Calculated properties

According to DFT (r2SCAN), a La-on-Ti substitution (La_Ti) in rhombohedral barium metatitanate has a minimum La–O interatomic distance in charge state 0 of 2.26 angstrom, a lanthanum displacement from the lattice site in the 0 charge state of 0.08 angstrom, a minimum La–O interatomic distance in charge state -1 of 2.25 angstrom and a lanthanum displacement from the lattice site in the -1 charge state of 0.10 angstrom. According to DFT (r2SCAN), a Ga atom (bonded to 4 O; 3.09 Å from the defect) at interstitial H (charge -1; as H on metal; nearest metals Ga at 1.7 Å, In at 2.0 Å, In at 2.7 Å, Ga at 3.1 Å and Ga at 3.1 Å) in amorphous InGaZnO4 (cooled at 270 K/ps) (remark: such values missed their lab check; a learned potential made the glass; usually not the lowest form at this charge) has a ⁷¹Ga quadrupole coupling constant (C_Q) of 14.9 MHz and a η_Q of 0.72. According to B3LYP-D4/C-PCM, the reaction of the SiGe model cluster Ge(SiH3)(OH)2-SiH3 with two molecules of HF in water that breaks the Ge–Si bond (reactants plus 3 explicit H2O, preformed etchant complex conc. 1 M, direct non-adduct route) (remark: this method missed its lab check; ωB97M-V's barriers for Ge and SiGe are far above those from measured etch rates) has a Gibbs free energy at 25 °C of the upper point relative to the lower point (points taken from the ωB97M-V barrier) of 160.6 kJ mol⁻¹. According to PBEsol ΔSCF on r2SCAN+rVV10 geometries, a surface Ru atom (bonded to O and 9 Ru, and to Cl of the adsorbate; 1.1 Å below the adsorbate-free surface's top heavy atom; one of 4 alike) beside reacted Si2Cl6 (split into Cl4Si2 (on O and Ru) and 2 × Cl (on Ru)) on (2×2)-O_hcp/Ru(0001) at θ_O = 0.25 (at a coverage of 0.99/nm²) (remark: its lab check passed, but had no case like this; other products may be lower) has a Ru 3d5/2 core-level binding energy (CLBE, Fermi-level reference, aligned to one measured peak) of 280.19 eV and a Ru 3d5/2 chemical shift referenced to the substrate's own Ru 3d5/2 line of 0.20 eV. At the PBEsol on HSE06 geometries level, a vacancy of N next to interstitial H in h-BN (P63/mmc) (at the measured lattice, charge -1, spin 1/2, about Cs symmetry, nucleus: B with 1 H at 1.17 Å and 2 N at 1.43 Å, 2.64 Å from the atom with the most spin) shows an isotropic ¹¹B hyperfine coupling constant of 22.5 MHz, an A_dip(¹¹B) (A∥ = A_iso + 2A_dip) of 2.57 MHz, a ¹¹B nuclear quadrupole coupling eQV_zz/h of 4.49 MHz and a net spin within the atom's Voronoi cell of 0.026 electrons. At the PBE0-D3(BJ) level, the gas-phase reaction AuF → Au + F shows a length of the Au-F bond to the dissociating ligand before dissociation of 1.927 angstrom, a total WMBO to the leaving ligand of 0.69, a relaxed bond stiffness (inverse compliance) of the bond being cleaved of 308 N/m, a q_Bader(leaving ligand) in the reactant of -0.56 e and an electronic dissociation energy to unrelaxed fragments of 278 kJ mol⁻¹. At the r2SCAN+rVV10 level, the reaction Cr(hfac)* + Hhfac(g) → Cr(hfac)2* + H* (on O) at a top Cr atom (originally bonded to 5 O) on bare Cr2O3(01-12) (1.32 nm² cell) (remark: not checked against measurements; a state may be metastable; crowded by its periodic images) shows a ΔE_rxn for the ligand-uptake step of -2.25 eV. At the r2SCAN+rVV10 level, the etch step (*N)2SiF2 + F2(g) → (*N)SiF3 + *NF (F2 breaking the Si-N back bond; once the site has reacted with 1 HF; the site also has a dative bond to *NH2) on (0001) surface of β-Si3N4 with 6.0 NH2 nm⁻² and 6.0 NH nm⁻² (cell area 1.50 nm²) shows a ΔZPE of reaction (separated reactants → product) of 0.06 eV.